Computed values

HSE06 gives Sr18Fe6Ru3O34 (#12) a largest unsigned sphere-projected magnetic moment among iron sites of 3.86 μB, a largest unsigned sphere-projected magnetic moment among ruthenium sites of 1.56 μB and a largest unsigned sphere-projected magnetic moment among oxygen sites of 0.23 μB.

r²SCAN+rVV10 gives C10H16ClN (#4) a bulk modulus of 10 GPa.

r²SCAN predicts that BaNpVO6 (#149) has a Np-projected spin moment magnitude from a calculation with spin-orbit coupling of 1.10 μB, a V-projected spin moment magnitude from a calculation with spin-orbit coupling of 0.69 μB and a total spin moment (SOC included) of 1.92 μB per formula unit.

HSE06 predicts that Ba2Se (#164) has a computed electronic band gap of 0.0 eV.

r²SCAN predicts that Cu2InSn (Amm2) has a Cu 3d projected DOS at the Fermi level (states/eV per Cu atom) of 0.079, an In 5s projected DOS at the Fermi level (states/eV per In atom) of 0.10, an In 5p projected DOS at the Fermi level (states/eV per In atom) of 0.28, a Sn 5s projected DOS at the Fermi level (states/eV per Sn atom) of 0.079 and a Sn 5p projected DOS at the Fermi level (states/eV per Sn atom) of 0.39.

r²SCAN predicts that LaNi9Si2 (#141) has a minimum Ni–Si interatomic distance of 2.32 Å and a minimum La–Ni interatomic distance of 3.04 Å.

r²SCAN with spin–orbit coupling predicts that CaSb3O(PO4)3 (P21/m) has a spin splitting of the valence band of 0.00 meV, a spin-splitting coefficient α_VB of 0.00 eV Å, a CB spin splitting of 0.00 meV and a conduction-band spin-splitting coefficient α of 0.00 eV Å.

r²SCAN predicts that LaAg5Ga2 (#71) has a number of 4s electrons per gallium atom in filled states of 1.4, a Ga 4s-band center vs. E_F (occupied states) of -6.60 eV, a number of 4p electrons per gallium atom in filled states of 2.6 and a Ga 4p-band center vs. E_F (occupied states) of -2.60 eV.

r²SCAN predicts that LaZnIn4 (#11) has an intensity reflection coefficient at 450 nm of 67 %, an intensity reflection coefficient at 550 nm of 66 %, an intensity reflection coefficient at 633 nm of 66 % and an intensity reflection coefficient at 650 nm of 67 %.

r²SCAN+rVV10 predicts that CsTl3Br8 (#164) has a mean Cs Bader volume of 42.4 Å^3, a mean Tl Bader volume of 27.3 Å^3 and a mean Br Bader volume of 43.6 Å^3.

HSE06 gives Sr2ZnSbS5 (#36) a computed electronic band gap of 0.0 eV.

r²SCAN gives Sc5VRu6 (#65) an interband ε_2 averaged over 800–2500 nm of 16.

r²SCAN+rVV10 predicts that C24H26Cl2CoN4O16 (#2) has a m(Co) of 2.57 μB.

r²SCAN gives Fe3Co3Ga2 (Pmmm) a Re(ε) at 633 nm of -2.2 and an imaginary dielectric function ε_2(633 nm) of 22.

r²SCAN+rVV10 predicts that C8H14N2O2 (#2) has an average volume per atom of 8 A^3/atom.

r²SCAN predicts that Rh2PtZn8 (#71) has a Rh 4d projected DOS at the Fermi level (states/eV per Rh atom) of 0.44, a Pt 5d projected DOS at the Fermi level (states/eV per Pt atom) of 0.19 and a Zn 3d projected DOS at the Fermi level (states/eV per Zn atom) of 0.007.

r²SCAN+rVV10 gives 2H-molybdenum ditelluride an electron effective mass m_n* (density of states) of 1.9 m₀, a CB effective density of states at room temperature of 6.3e+19 cm^-3, an energy separation to the next conduction band of 0.42 eV, an effective mass (holes) of 1.3 m₀, a density of states effective mass of holes of 1.5 m₀ and a valence-band effective DOS at room temperature of 4.4e+19 cm^-3.

r²SCAN+rVV10 predicts that LaYGeSe (#160) has a minimum Y–Ge interatomic distance of 2.92 Å, a minimum Y–Se interatomic distance of 2.99 Å and a minimum La–Ge interatomic distance of 3.00 Å.

r²SCAN gives Y2NiIr3 (#166) (remark: metallic, and in good metals electrons carry most of the heat) a bulk/shear modulus ratio of 2.42, a speed of sound (longitudinal) of 4.76 km s⁻¹, a shear sound velocity of 2.45 km s⁻¹, an average sound velocity of 2.75 km s⁻¹, a θ_Debye of 317 K and a theoretical minimum κ_L of 0.81 W/(m K).

r²SCAN gives Pt6Ga8Al (#148) a shear modulus G of 52.4 GPa, an E-modulus of 141 GPa, a Poisson ratio of 0.35, a D_calc of 11.9 g/cc, a bulk modulus of 152 GPa and a universal anisotropy index (5G_V/G_R + K_V/K_R − 6) of 0.09.

r²SCAN+rVV10 gives Ag2In2Se3S (#5) a mean Ag Bader volume of 23.0 Å^3, a mean In Bader volume of 20.5 Å^3, a mean Se Bader volume of 32.2 Å^3 and a mean S Bader volume of 27.7 Å^3.

r²SCAN gives Sc3Zn7Ga4 (C2/m) a Sc 3d projected DOS at the Fermi level (states/eV per Sc atom) of 0.76, a Zn 3d projected DOS at the Fermi level (states/eV per Zn atom) of 0.011, a Ga 4s projected DOS at the Fermi level (states/eV per Ga atom) of 0.020 and a Ga 4p projected DOS at the Fermi level (states/eV per Ga atom) of 0.21.

r²SCAN predicts that Pd5AuIn3 (#193) has a mean Pd Bader volume of 17.6 Å^3, a mean Au Bader volume of 18.7 Å^3 and a mean In Bader volume of 15.5 Å^3.

r²SCAN+rVV10 predicts that RbBaSb (P63/mmc) has a C11 of 48.2 GPa, a C12 of 21.8 GPa, a C13 of 10.8 GPa, a C33 of 43.9 GPa and a C44 of 18.5 GPa.